* PdAgZnAl in F-43m, at the lattice parameters of PdAgZnIn: DFT-HSE06 elastic stiffness coefficient c44 37.20 GPa, Poisson's ratio (Voigt–Reuss–Hill average) 0.351
* Fe2Ti3O8 in C2/m: DFT-r2SCAN ΔEf -2.71 eV/atom
* In2Al4As3P3 in P3m1, +1.5% biaxial strain in the (0001) plane, other dimensions held: DFT-HSE06 electron band mass 0.35 mₑ
* Sr2UCu2S5 in C2/m: HISS calculated band gap Eg 1.73 eV
* BaLuTe2F in P4/mmm: DFT-r2SCAN ρ_calc 6.349 g/cm^3, mean nearest-neighbour (NN) spacing 2.794 angstrom, cell parameter a 5.939 angstrom, c-axis lattice parameter 4.349 angstrom, average distance from the Lu site to its 2 nearest neighbors 2.175 angstrom
* SrCu in R-3m, +1.5% equibiaxial strain in (0001): DFT-HSE06 calculated band gap Eg 0.00 eV
* C3H9ClPb in P2_1/m, at 4 GPa: MN12-SX calculated band gap Eg 5.05 eV
* Fe3Ir8 in C2/m, [001]–[010] shear strain: +3.38%: DFT-PBEsol net magnetization 0.64 μ_B/atom